Simulation summary

TaTiBa2O6 (space group Fm-3m), neutral titanium-site vacancy (VTi), calculated in a cell of 40 atoms | GGA-PBEsol | near-Fermi-level density of states (DOS, window half-width ≈ 0.4 eV) 0.009 states/eV per atom
In6Ni3Pd (space group P3m1) | GGA-PBEsol | bulk modulus K 111 GPa
cupric oxide (space group P4_2/mmc), antimony on the copper site (SbCu), substitution level 1/16 | r2SCAN+rVV10 (remark: doubtful: the cells may be in different spin or electronic states, so their differences needn't come from the stated change) | near-Fermi-level density of states (DOS, window half-width ≈ 0.4 eV) 0.585 states/eV per atom
Sr4Ga2SiGeN2 (space group Pm) | GGA-PBEsol | Voigt–Reuss–Hill shear modulus 34.53 GPa | E_Hill 85.27 GPa | highest phonon frequency at q = 0 for the cell used in the calculation 618.8 1/cm | ΔH_mix relative to Sr2GaGeN (P21/m) and Sr2GaSiN (P21/m) 0.171 meV per atom | Voigt-Reuss-Hill Poisson ratio ν_VRH 0.234 | vL (polycrystal) 4.685 km/s